Simulation summary

Formula  Case  Functional  Remark  Quadrupole coupling C_Q of ¹¹⁵In [MHz]  Field-gradient asymmetry η
amorphous InGaZnO4 (a-InGaZnO4)  In atom (neighbours O at 2.11, 2.12, 2.20 and 2.24 Å; H at 1.78 Å; nearest metal Zn at 3.01 Å; 1.78 Å from the defect) at an O vacancy holding one H (charge -1; as H on metal; the missing O was bonded to 2 In and 1 Zn; nearest metals In at 2.0 Å, In at 2.1 Å, Zn at 2.4 Å, Ga at 2.8 Å and Ga at 2.9 Å)  LAK on r2SCAN geometries  such values missed their lab check, which had only other elements; a learned potential made the glass; metals trap two of the electrons, and in HSE06 such forms are almost never as stable as charge +1  303  0.33